Within r2SCAN, BiCsNb₂O₇(100) (space group Pmc2₁) (half a layer of Cs termination above O) is found to have a displacement of surface cesium atoms away from the middle of the slab of -0.52 Å.
PbSnTe₂(10-11) (space group R-3m) (half a layer of Pb termination above Te) was studied in r2SCAN+rVV10, where its displacement of surface lead atoms away from the middle of the slab equals -0.34 Å.
Within r2SCAN, Mo₂O₈PrTl(112) (space group P4/nnc) (O termination above O) is found to have a displacement of surface oxygen atoms away from the middle of the slab of -0.65 Å.
Within r2SCAN+U+rVV10, the (21-30) face of RbNiBr₃ (rubidium nickel tribromide) (space group P6₃/mmc) (half a layer of Br termination above Br (out of RbBr), Rb (out of RbBr), half a layer of Br, 2 Ni, 2 Br, RbBr, RbBr, 2 Br and 2 Ni) is found to have a displacement of surface bromine atoms away from the middle of the slab of -0.06 Å.
Within r2SCAN, AsNZr₃(130) (space group Cmcm) (As termination above Zr) is found to have a displacement of surface arsenic atoms away from the middle of the slab of 0.13 Å.
The (001) surface of NbVO4 (space group C2/m) (ending in 2 O over V) was studied in r2SCAN+U, where its displacement of surface oxygen atoms away from the middle of the slab equals 0.00 Å.
The (001) surface of TmPtAl (space group Pnma) (ending in Tm over Pt) was studied in r2SCAN, where its displacement of surface thulium atoms away from the middle of the slab equals -0.09 Å.
Au₃Mg₂Zn(110) (space group P4/mmm) (Au3Mg2Zn termination above Au3Mg2Zn) was studied in r2SCAN, where its displacement of surface gold atoms away from the middle of the slab equals -0.09 Å, its displacement of surface magnesium atoms away from the middle of the slab equals 0.07 Å and its displacement of surface zinc atoms away from the middle of the slab equals 0.06 Å.
Within r2SCAN, KNaTeO₃·3H₂O(10-10) (space group P31c) (half a layer of Te₂O₂ termination above H) is found to have a displacement of surface tellurium atoms away from the middle of the slab of -0.16 Å and a displacement of surface oxygen atoms away from the middle of the slab of 0.24 Å.
The (10-11) surface of EuAl2Ge2 (space group P-3m1) (ending in Al over Ge) was studied in r2SCAN, where its displacement of surface aluminum atoms away from the middle of the slab equals -0.43 Å.
Within r2SCAN, the (110) surface of CaAu3Ga (space group Pa-3) (ending in half a plane of Ca2Ga2 over Au) is found to have a displacement of surface calcium atoms away from the middle of the slab of -0.23 Å and a displacement of surface gallium atoms away from the middle of the slab of -0.19 Å.
Within r2SCAN, the (111) surface of Ni2GaO4 (space group Fd-3m) (ending in half a plane of Ni over Ga) is found to have a displacement of surface nickel atoms away from the middle of the slab of -0.04 Å.
Within r2SCAN+rVV10, Al₂Bi₆Ca₅(120) (space group Pbam) (half a layer of Ca termination above CaBi) is found to have a displacement of surface calcium atoms away from the middle of the slab of -0.44 Å.
Within r2SCAN, AlO₈Sr₄Ta(111) (space group Cmmm) (half a layer of O termination above 2 Sr) is found to have a displacement of surface oxygen atoms away from the middle of the slab of -0.02 Å.
The (102) surface of Cu3AsS4 (space group I-42m) (ending in Cu3AsS4 over Cu3AsS4) was studied in r2SCAN, where its displacement of surface arsenic atoms away from the middle of the slab equals 0.15 Å.
Within r2SCAN, AgO₅PSn(130) (space group C2/c) (2 O termination above 2 O and O) is found to have a displacement of surface oxygen atoms away from the middle of the slab of -0.18 Å.
NbRh(10-1) (space group P2/m) (half a layer of Nb termination above Rh) was studied in r2SCAN, where its displacement of surface niobium atoms away from the middle of the slab equals -0.26 Å.
Within r2SCAN, Al₂BiS₄(110) (space group P4/nnc) (half a layer of Bi termination above S) is found to have a displacement of surface bismuth atoms away from the middle of the slab of -0.46 Å.
The (10-10) surface of NiAs-type NiTe (space group P63/mmc) (ending in Te over 2 Ni) was studied in r2SCAN, where its displacement of surface tellurium atoms away from the middle of the slab equals -0.09 Å.
Within r2SCAN, C₄ScTa₄(101) (space group I4/m) (Ta termination above C and Ta) is found to have a displacement of surface tantalum atoms away from the middle of the slab of -0.18 Å.
AlMgO₅P(110) (space group P2₁/c) (O termination above O, O and P) was studied in r2SCAN, where its displacement of surface oxygen atoms away from the middle of the slab equals 0.07 Å.
Within r2SCAN+U, MnO₄SiZn(001) (space group Cmcm) (half a layer of Mn termination above O) is found to have a displacement of surface manganese atoms away from the middle of the slab of -0.19 Å.
Ca₅Zn₃(001) (space group I4/mcm) (half a layer of Zn termination above 2 Ca) was studied in r2SCAN, where its displacement of surface zinc atoms away from the middle of the slab equals -0.86 Å.
AgCu₂PS₄(110) (space group Pmn2₁) (AgS termination above CuS) was studied in r2SCAN, where its displacement of surface sulfur atoms away from the middle of the slab equals 0.07 Å and its displacement of surface silver atoms away from the middle of the slab equals -0.48 Å.